DFT results

GaHg2LiTe4 (I-4) by DFT (PBEsol) => lowest optical phonon at the zone centre (negative if imaginary) 25.94 cm⁻¹
N2OTaY (Pmc2_1) by DFT (PBEsol) => lowest optical phonon at the zone centre (negative if imaginary) 82.35 cm⁻¹
NbO6ScSr2 (Fm-3m) by DFT (PBEsol) => lowest optical phonon at the zone centre (negative if imaginary) -158.7 cm⁻¹
AgAlCuMn (F-43m) by DFT (PBEsol) => lowest optical phonon at the zone centre (negative if imaginary) 130.9 cm⁻¹
CuSiZr (P6_3/mmc) by HSE06 hybrid DFT => lowest optical phonon at the zone centre (negative if imaginary) 104.9 cm⁻¹
C3Hf3NV (R3m) by DFT (PBEsol) => lowest optical phonon at the zone centre (negative if imaginary) 93.14 cm⁻¹
Mg2Pt9Pd (P4/mmm) by DFT (PBEsol) => lowest optical phonon at the zone centre (negative if imaginary) 59.03 cm⁻¹
CdLi2Sn (F-43m) by DFT (PBEsol) => lowest optical phonon at the zone centre (negative if imaginary) 128.3 cm⁻¹
CoNi5Si3 (I-4m2) by r2SCAN meta-GGA => lowest optical phonon at the zone centre (negative if imaginary) 130.9 cm⁻¹
O8Sr2Ta3 (C2/m) by MACE-MPA-0 (machine-learned potential) => lowest optical phonon at the zone centre (negative if imaginary) -108.9 cm⁻¹
Pt6Al8Si (R-3) by PET-MAD-S 1.6 (machine-learned potential) => lowest optical phonon at the zone centre (negative if imaginary) 85.35 cm⁻¹
AsAuIn2S2 (I-4m2) by DFT (PBEsol) => lowest optical phonon at the zone centre (negative if imaginary) -30.04 cm⁻¹